First-principles data

At the PBEsol+DMFT at 600 K level, perovskite YTiO₃ (double counting: following, bands: pbesol, kelvin: 600) shows a share of one kind of magnetic ion in the states at the poorer edge of the gap by DMFT of 85 %.